## diamond cubic elemental silicon (Fd$\bar{3}$m), Ti interstitial (Ti$_{\mathrm{i}}$), at the energy minimum of the migration path
r2SCAN results
remark: this method missed its lab check
one third of the trace of the isotropic elastic dipole tensor, Tr(P)/3, in the +1 charge state with the Fermi energy at the valence-band edge (positive if the defect expands the lattice): 5.3 eV

## zinc-blende gallium(III) arsenide, As-site F (F$_{\mathrm{As}}$), charge +1, spin 1/2, about Cs symmetry, nucleus: Ga with 3 As at 2.40 to 2.42 Å, 4.21 Å from the atom with the most spin
PBEsol on HSE06 geometries results
remark: this charge is never the stable one
atomic spin population (Voronoi partitioning): 0.092 electrons

## gas-phase dissociative ionization e⁻ + TiCp2Cl → TiCpCl + Cp⁺ + 2 e⁻
r2SCAN-D4//ωB97X-D3(BJ) results
remark: not checked against measurements
E$_{th}$ (thermochemical, 0 K): 11.81 eV

## polar orthorhombic (Pca21) Hf$_{0.5}$Zr$_{0.5}$O$_2$ with Zn on 6.25% of the cation sites and compensating vacancies on 3.12% of the O sites, zero pressure, one Hf$_{15}$Zr$_{15}$Zn$_2$O$_{62}$ SQS
HSE06 results
remark: not checked against measurements
average ion-clamped dielectric constant ε$_∞$: 4.46